YCu3S3 (R-3), (11-26) surface by DFT-r2SCAN -> surface energy 0.54 J m⁻²
Be2NiO3 (P4_2/mmc) by HSEsol -> enthalpy of formation -2.38 eV atom⁻¹
YCoC2 (Amm2) by first-order quasi-harmonic phonons in HSE06 (with r2SCAN's k-mesh correction) -> vibrationally corrected HSE06 volume V at T = 300 K 11.90 Å³/atom, degree of cancellation of the positive part of the thermal expansion by negative-γ phonon modes at 300 K with the HSE06 hybrid functional 0.00 %
GdTiMoO6 (P2_12_12_1) by r2SCAN+U -> modulus of rigidity (G) 83 GPa, modulus of elasticity in tension 216 GPa